molecular O2 at an interstitial site in a-In-Zn-O (In:Zn atomic ratio 5:1) (mean over sites beside voids) was studied in DD-PBE0 (remark: a learned potential made the glass; not checked against measurements, and a related check on crystals missed), where its U_eff equals 0.45 eV. Within DFT-r2SCAN, a C dangling bond (backed by three Si, a C adatom on the hollow site) near the interface of SiO2 on the polar faces of 4H-SiC (model 4) (0.4 Å into the amorphous SiO2 from interface 1, the Si face, (0001), of 4H-SiC against SiO2) (remark: one site in one model; the same calculation in HSE06 missed its lab check) is found to have an effective electron correlation energy, U_eff, of the defect in charge state 0 of 1.87 eV. O vacancy near the amorphous Al2O3/amorphous In3GaZn2O8 interface (1.2 Å into the amorphous Al2O3 from interface 1, at a site bonded to 3 Al) was studied in TASK (remark: one site in one model; not converged with the cell's size; a lower structure may be missing; the same calculation in HSE06 missed its lab check), where its effective electron correlation energy, U_eff, of the defect in charge state +1 equals -2.26 eV. an interstitial O2 molecule in amorphous Ga-Zn oxide (Ga:Zn = 1:5) (at a site beside a void where it rests at charge 0 as a triplet O2 molecule, with O bonded to no metal, and O bonded to Zn at 2.38 Å) was studied in DD-PBE0 (remark: a learned potential made the glass; not checked against measurements, and a related check on crystals missed; one site in one model; includes a lasting rearrangement of the glass), where its U_eff equals 0.56 eV. N on O's site in amorphous InGaZnO4 of low density (5.53 g/cm³) (at an O site originally bonded to Ga at 1.88 Å, Zn at 1.99 Å, Ga at 2.02 Å, In at 2.31 Å) was studied in HISS (remark: a learned potential made the glass; not checked against measurements, and a related check on crystals missed; a single hole may be bound too weakly; one site in one model), where its U_eff equals -1.32 eV. Within DFT-r2SCAN, a Si vacancy near the heterointerface of Si0.75Ge0.25 coherently grown on Si(001) (7.5 Å into the Si from interface 1, at a site bonded to 4 Si) (remark: one site in one model; the same calculation in HSE06 missed its lab check) is found to have an effective electron correlation energy, U_eff, of the defect in charge state +1 of 0.09 eV, an effective electron correlation energy, U_eff, of the defect in charge state 0 of 0.45 eV and an effective electron correlation energy, U_eff, of the defect in charge state -1 of 0.13 eV. a-In-Ga-O (In:Ga = 2:1) containing an O_i defect (at a site where it rests at charge 0 as a peroxide ion, with O bonded to Ga at 1.98 Å, In at 2.26 Å, and O bonded to In at 2.22 Å, In at 2.24 Å) was studied in HISS (remark: a learned potential made the glass; not checked against measurements, and a related check on crystals missed; a single hole may be bound too weakly; one site in one model), where its U_eff equals -0.96 eV. Within TASK, a Si dangling bond (backed by three Si, a centre of the Pb family) near the interface of HfO2/SiO2 on a Si(110) substrate (0.8 Å into the Si from interface 1, the upper (110) face of Si against SiO2) (remark: one site in one model; the same calculation in HSE06 failed its lab check) is found to have an effective electron correlation energy, U_eff, of the defect in charge state 0 of 0.80 eV. substitutional N at the O site in a-InGaZnO with In:Ga:Zn = 1:1:2 (at an O site originally bonded to Ga at 1.84 Å, Ga at 1.88 Å, Zn at 1.97 Å) was studied in HSE06 (relaxed in HSE06) (remark: a learned potential made the glass; not checked against measurements, and a related check on crystals missed; one site in one model; includes a lasting rearrangement of the glass), where its U_eff equals -0.16 eV. O interstitial in 1:3:6 (In:Ga:Zn) amorphous In-Ga-Zn oxide (at a site where it rests at charge 0 as a peroxide ion, with O bonded to Ga at 1.88 Å, Zn at 2.04 Å, and O bonded to Ga at 1.99 Å, Zn at 2.00 Å) was studied in DD-PBE0 (remark: a learned potential made the glass; not checked against measurements, and a related check on crystals missed; a single hole may be bound too weakly; one site in one model; a lower form of another sort isn't counted), where its U_eff equals -1.35 eV. Within TASK, an O vacancy near the interface of HfO2/SiO2 on Si0.75Ge0.25(001) strained to Si (2.2 Å into the amorphous SiO2 from interface 1, the upper (001) face of Si0.75Ge0.25 against SiO2, at a site bonded to 2 Si) (remark: one site in one model; not converged with the cell's size; the same calculation in HSE06 missed its lab check) is found to have an effective electron correlation energy, U_eff, of the defect in charge state +1 of 1.04 eV. Within DFT-HSE06, a-In-Ga-O (In:Ga = 3:1) containing an O_i defect (at a site where it rests at charge 0 as a peroxide ion, with O bonded to In at 2.16 Å, In at 2.25 Å, In at 2.45 Å, and O bonded to Ga at 2.01 Å, In at 2.10 Å) (remark: a learned potential made the glass; not checked against measurements, and a related check on crystals missed; a single hole may be bound too weakly; one site in one model; a lower form of another sort isn't counted) is found to have a U_eff of -1.49 eV. an O vacancy near the interface between amorphous HfO2 and monolayer MoS2, HfO2 on top (5.2 Å into the amorphous HfO2 from interface 1, at a site bonded to 4 Hf) was studied in HISS (remark: one site in one model; a nearby site is lower; a lower state of another sort isn't counted; not converged with the cell's size; a lower structure may be missing; the same calculation in HSE06 missed its lab check), where its effective electron correlation energy, U_eff, of the defect in charge state +1 equals -0.56 eV. an O vacancy near the interface of a SiO2 layer on top of Si3N4 (2.7 Å into the amorphous SiO2 from interface 1, at a site bonded to 2 Si) was studied in TASK (remark: one site in one model; the same calculation in HSE06 missed its lab check), where its effective electron correlation energy, U_eff, of the defect in charge state +1 equals -0.04 eV, its effective electron correlation energy, U_eff, of the defect in charge state 0 equals 3.26 eV and its effective electron correlation energy, U_eff, of the defect in charge state -1 equals 1.25 eV. Within DFT-HSE06, hydrogen interstitial near the heterointerface of an amorphous Al2O3 film on amorphous InGa3Zn2O8 (0.6 Å into the amorphous InGa3Zn2O8 from interface 1, bonded to 1 O at charge +1, bonded to 1 Ga + 1 Zn at charge -1) (remark: one site in one model; the H stays a proton, with its electrons on the stack's own atoms; not converged with the cell's size; its depth differs with its charge; this method missed its lab check) is found to have an effective electron correlation energy, U_eff, of the defect in charge state 0 of -2.85 eV. Within DD-PBE0, substitutional N at the O site in a-InGaZnO with In:Ga:Zn = 1:3:2 (mean over sites) (remark: a learned potential made the glass; not checked against measurements, and a related check on crystals missed; a single hole may be bound too weakly) is found to have a U_eff of 0.10 eV. O interstitial in 2:1:2 (In:Ga:Zn) amorphous In-Ga-Zn oxide (at a site where it rests at charge 0 as a peroxide ion, with O bonded to Zn at 1.99 Å, Zn at 2.05 Å, and O bonded to Ga at 2.10 Å, In at 2.24 Å, Zn at 2.25 Å) was studied in DFT-r2SCAN (remark: a learned potential made the glass; not checked against measurements, and a related check on crystals missed; a single hole may be bound too weakly; one site in one model), where its U_eff equals -0.13 eV. Within HISS, a self-trapped hole center in the peroxide configuration (q = +2) in amorphous In-Ga-Zn oxide (2:1:3 cation ratio) (on atoms within a few Å of an O site at the top of the valence band, originally bonded to Zn at 1.93 Å, In at 2.04 Å, In at 2.07 Å) (remark: a learned potential made the glass; not checked against measurements, and a related check on crystals missed; a single hole may be bound too weakly; one site in one model) is found to have a U_eff of -0.49 eV. a Si vacancy near the heterointerface of Si0.5Ge0.5 coherently grown on Si(001) (3.5 Å into the Si0.5Ge0.5 from interface 1, at a site bonded to 2 Ge + 2 Si) was studied in DFT-HSE06 (remark: one site in one model; this method missed its lab check), where its effective electron correlation energy, U_eff, of the defect in charge state -1 equals 0.14 eV. Within DFT-HSE06, an O vacancy near the interface of Al2O3 on GaN(0001) (0.8 Å into the amorphous Al2O3 from interface 1, the Ga face, (0001), of GaN against Al2O3, at a site bonded to 2 Al + 1 Ga) (remark: one site in one model; a lower structure may be missing; this method missed its lab check) is found to have an effective electron correlation energy, U_eff, of the defect in charge state +1 of -0.46 eV. Within DD-PBE0, molecular O2 at an interstitial site in a-Ga-Zn-O (Ga:Zn atomic ratio 2:1) (at a site beside a void where it rests at charge 0 as a triplet O2 molecule, with O bonded to Zn at 2.34 Å, and O bonded to no metal) (remark: a learned potential made the glass; not checked against measurements, and a related check on crystals missed; one site in one model; includes a lasting rearrangement of the glass) is found to have a U_eff of 0.57 eV. Within DFT-HSE06, an interstitial O2 molecule in amorphous In-Ga-Zn oxide (In:Ga:Zn = 1:1:4) (at a site beside a void where it rests at charge 0 as a triplet O2 molecule, with O bonded to Zn at 2.48 Å, and O bonded to no metal) (remark: a learned potential made the glass; not checked against measurements, and a related check on crystals missed; one site in one model) is found to have a U_eff of 0.19 eV. a single silicon vacancy near the boundary between SiO2 and (110) Si0.75Ge0.25 epitaxially strained to Si (4.5 Å into the Si0.75Ge0.25 from interface 2, at a site bonded to 1 Ge + 3 Si) was studied in TASK (remark: one site in one model; a nearby site is lower; a lower state of another sort isn't counted; a broken-symmetry spin state; the same calculation in HSE06 missed its lab check), where its effective electron correlation energy, U_eff, of the defect in charge state -1 equals 0.46 eV. O interstitial in 4:2:3 (In:Ga:Zn) amorphous In-Ga-Zn oxide (at a site where it rests at charge 0 as a peroxide ion, with O bonded to Ga at 1.96 Å, Zn at 2.07 Å, and O bonded to Zn at 2.19 Å, In at 2.29 Å, In at 2.37 Å) was studied in HSE06 (relaxed in HSE06) (remark: a learned potential made the glass; not checked against measurements, and a related check on crystals missed; one site in one model), where its U_eff equals -0.95 eV. Within HISS, the N_O defect in amorphous Ga2O3 (at an O site originally bonded to Ga at 1.81 Å, Ga at 1.87 Å, Ga at 1.92 Å) (remark: a learned potential made the glass; not checked against measurements, and a related check on crystals missed; a single hole may be bound too weakly; one site in one model) is found to have a U_eff of 0.24 eV. nitrogen incorporated in place of oxygen in an amorphous In-Zn-O network (In-to-Zn ratio of 1 to 5) (at an O site originally bonded to Zn at 1.94 Å, Zn at 1.94 Å, Zn at 2.03 Å, Zn at 2.14 Å) was studied in DFT-HSE06 (remark: a learned potential made the glass; not checked against measurements, and a related check on crystals missed; a single hole may be bound too weakly; one site in one model), where its U_eff equals 0.06 eV. H_i close to the Si(110)–SiO2 boundary (0.2 Å into the Si from interface 1, bonded to 1 Si at charge +1, bonded to 1 Si at charge -1) was studied in DFT-HSE06 (remark: one site in one model; its depth differs with its charge; this method missed its lab check), where its effective electron correlation energy, U_eff, of the defect in charge state 0 equals -0.79 eV. O vacancy near the amorphous SiO2/amorphous InGaZnO4 interface (4.2 Å into the amorphous InGaZnO4 from interface 1, at a site bonded to 1 Ga + 2 In) was studied in DFT-HSE06 (remark: one site in one model; a nearby site is lower; a lower state of another sort isn't counted; not converged with the cell's size; a lower structure may be missing; this method missed its lab check), where its effective electron correlation energy, U_eff, of the defect in charge state +1 equals -0.57 eV. an N vacancy near the interface of Si3N4 on the polar faces of Al0.25Ga0.75N (4.0 Å into the amorphous Si3N4 from interface 2, the N face, (000-1), of Al0.25Ga0.75N against Si3N4, at a site bonded to 3 Si) was studied in TASK (remark: one site in one model; not converged with the cell's size; the same calculation in HSE06 missed its lab check), where its effective electron correlation energy, U_eff, of the defect in charge state +2 equals -1.00 eV. Within TASK, an O vacancy near the monoclinic-ZrO2(001)/amorphous-SiO2 interface (4.9 Å into the amorphous SiO2 from interface 1, at a site bonded to 2 Si) (remark: one site in one model; the same calculation in HSE06 missed its lab check) is found to have an effective electron correlation energy, U_eff, of the defect in charge state +1 of -0.51 eV. Within TASK, interstitial H near the interface of amorphous Al2O3 on amorphous InGaZnO4 (2.1 Å into the amorphous InGaZnO4 from interface 1, bonded to 1 O at charge +1, bonded to 1 Zn at charge -1) (remark: one site in one model; the same calculation in HSE06 missed its lab check) is found to have an effective electron correlation energy, U_eff, of the defect in charge state 0 of -4.60 eV. Within HSE06 (relaxed in HSE06), N on O's site in amorphous In-Zn oxide (In:Zn = 1:3) (at an O site originally bonded to Zn at 1.92 Å, Zn at 1.96 Å, Zn at 1.99 Å, Zn at 2.02 Å) (remark: a learned potential made the glass; not checked against measurements, and a related check on crystals missed; one site in one model) is found to have a U_eff of -0.22 eV.